DFT results

Compound & Case & Theory & R(Si-Sb) in the transition-state geometry, new bond [angstrom] & R(H-Al) in the transition-state geometry, new bond [angstrom] & R(Si-H) in the transition-state geometry, bond broken [angstrom] & Lower bound on ν‡ (imaginary mode, absolute value) [cm⁻¹] \\
\hline
bare AlSb(110) surface & reaction SiH4(g) → SiH3* + H* (dissociative adsorption; SiH3 goes to the Sb atom and H to the Al atom) at two bonded surface atoms (bare Al and bare Sb), cell cross-section 1.61 nm² parallel to the surface & r²SCAN+rVV10 & 2.76 & 1.63 & 1.87 & 123 \\